Compound  Symmetry  System  Method  Result
ScInGe  F-43m, No. 216  in the ScAuGe lattice  DFT-PBE  mean nearest-neighbour distance 2.721 Å; average In-site bond length (8 nearest neighbors) 2.721 Å
Lu2Si2O7  C2/m  +2.4% uniaxial strain along [100], other dimensions held  DFT-PBEsol  mean nearest-neighbour distance 1.748 Å; distance from oxygen to the closest atom in its first coordination shell 1.641 Å; d_max from O to its first coordination shell 1.650 Å
NbO2 (niobium(IV) oxide)  -  two-dimensional crystal, biaxial strain ε_∥ = -0.5%  DFT-PBE  mean nearest-neighbour distance 2.077 Å; thickness excluding van der Waals radii 2.360 Å; distance from niobium to the closest atom in its first coordination shell 2.077 Å; d_max from Nb to its first coordination shell 2.077 Å
LiPd4PBi2  P4/mmm, No. 123  in the LiCo4PBi2 lattice  DFT-PBEsol  mean nearest-neighbour distance 2.335 Å; average Pd-site bond length (2 nearest neighbors) 2.314 Å
SnGe2O6  C222, No. 21  in the Ti2SnO6 lattice  DFT-PBE  mean nearest-neighbour distance 1.814 Å; average Ge-site bond length (4 nearest neighbors) 1.793 Å
In2GaAlO6  P-6m2, No. 187  in the Sc2GaAlO6 lattice  DFT-PBEsol  mean nearest-neighbour distance 1.924 Å; average In-site bond length (6 nearest neighbors) 2.146 Å
Ba4Ta2O9  P6_3/m, No. 176  +2.4% biaxial strain parallel to (0001), zero out-of-plane strain  DFT-PBEsol  mean nearest-neighbour distance 2.162 Å; d_max from Ba to its first coordination shell 3.476 Å
wurtzite zinc(II) selenide  -  +2% biaxial strain parallel to (0001), zero out-of-plane strain  DFT-PBE  mean nearest-neighbour distance 2.509 Å; distance from zinc to the closest atom in its first coordination shell 2.509 Å; d_max from Zn to its first coordination shell 2.521 Å
CdGa2O4 (cadmium gallium oxide)  Fd-3m, No. 227  in the ZnGa2O4 lattice  DFT-PBE  mean nearest-neighbour distance 1.993 Å; average Cd-site bond length (4 nearest neighbors) 2.083 Å
zinc-blende AlAs  F-43m  +1.5% biaxial strain in the (001) plane, other dimensions held  DFT-PBE  mean nearest-neighbour distance 2.507 Å; distance from arsenic to the closest atom in its first coordination shell 2.507 Å; d_max from As to its first coordination shell 2.507 Å
Al2S3 (aluminium sulphide)  R-3c, No. 167  +3% biaxial strain parallel to (0001), zero out-of-plane strain  DFT-PBE  mean nearest-neighbour distance 2.451 Å; distance from aluminum to the closest atom in its first coordination shell 2.451 Å; d_max from Al to its first coordination shell 2.504 Å
L12 LaSn3  Pm-3m  +2.25% uniaxial strain along [001], other dimensions held  DFT-PBEsol  mean nearest-neighbour distance 3.346 Å; distance from tin to the closest atom in its first coordination shell 3.346 Å; d_max from Sn to its first coordination shell 3.384 Å